Computed values

Crystal	Symmetry	System	Theory	Work function [eV]
ferrous chloride (FeCl<sub>2</sub>)	R-3m, #166	two-dimensional crystal, 2 layers thick	rev-vdW-DF2	5.7